We ran r²SCAN+rVV10 on Se₃Zr (P2₁/m) and found that its mass per unit volume is 5.64 g/cm^3, its energy relative to the most stable decomposition products is -61 meV per atom and its cohesive energy E_c is 4.75 eV atom⁻¹.
We ran HSE06 on B₂O₈Si₂Sr (Pnma) and found that its calculated minimum direct band gap is 7.46 eV.